formula; space group; case; theory; computed smallest direct gap [eV]
CH3Cl; Cmc21; at 4.5 GPa; rVV10; 5.634
C18H10Cl2O2Se2; #2; P = 2 GPa; r²SCAN+rVV10; 1.157